DFT results

Rb2CuAgZn2Se4 in C2/m, -0.8% [100] uniaxial strain by MACE-MPA-0+D3(BJ) (machine-learned potential) -> atomic volume 26.3 A^3/atom
Mn3Mo in Immm, -1.6% equibiaxial strain in (001) by GGA-PBEsol -> atomic volume 11.7 A^3/atom
Na2InGaTe4 in I-4 by WC -> atomic volume 35.7 A^3/atom
Ca2Au3Si in R-3m by r²SCAN -> atomic volume 20.0 A^3/atom
HfRuN in P4/nmm by HSE -> atomic volume 12.5 A^3/atom
MgAgAs-type TiPtGe, +3% equibiaxial strain in (110) by mBEEF -> atomic volume 17.8 A^3/atom
ScInN2 in I4_1/amd by r²SCAN -> atomic volume 12.1 A^3/atom
Au3P2 in P-4m2 by BEEF-vdW -> atomic volume 19.0 A^3/atom